{"compound": "HfZrO4", "space_group": "Pc", "system": "vacancy of O next to interstitial H, polar orthorhombic phase, Hf and Zr in alternate (001) planes, charge -3, on the O site with 2 Zr at 2.04 to 2.16 Å and 1 Hf at 2.13 Å", "method": "r2SCAN", "net Bader charge of one zirconium atom located 1.9 Å from the centre of the defect [e]": 1.89, "net Bader charge of one zirconium atom located 2.1 Å from the centre of the defect [e]": 1.71, "net Bader charge of one hafnium atom located 2.1 Å from the centre of the defect [e]": 2.58, "net Bader charge of one oxygen atom located 2.4 Å from the centre of the defect [e]": -1.37, "O Bader charge averaged over 4 atoms located 2.7 Å from the center of the defect [e]": -1.35, "O Bader charge averaged over 2 atoms located 2.9 Å from the center of the defect [e]": -1.35}
{"compound": "NiAl", "space_group": "Pm-3m", "system": "Zr migration by the vacancy mechanism, on Al's site, paired with a vacancy of Al", "method": "r2SCAN", "net atomic charge of Zr from Bader analysis, lowest-energy state [e]": 1.53, "magnetic moment of the zirconium atom in the minimum-energy configuration [μ_B]": 0.0, "defect-induced volume change upon relaxation, lowest-energy state [Å^3]": 2.4, "closest Zr-Ni contact in the lowest-energy structure [Å]": 2.51, "closest Zr-Al contact in the lowest-energy structure [Å]": 2.89}